Formula & Symmetry & Case & Functional & Electron affinity [eV] & observed \\
\hline
tin(IV) sulfide (SnS₂) & I4̄2d & (110) facet, 6.1 Å film & r²SCAN & 5.33 & SnS2 (P-3m1): electron affinity 4.16 eV (single crystal, 300 K, slight surface contamination, possible band bending, XPS and IPES) \\